DFT results

We ran r2SCAN on the (001) Ba3Y2O6 surface (I4/mmm) (remark: with the H2O split) and found that its H2O adsorption energy (ΔE_ads) at a cationic metal or metalloid center is -1.61 eV.
When MgGa2GeN4 (I-42m) is calculated with the study of doping limits (r2SCAN, against HSE06's band edges), the n-type doping limit below the CBM is 0.78 eV and the E_pin(p-type) − E_VBM is 1.72 eV.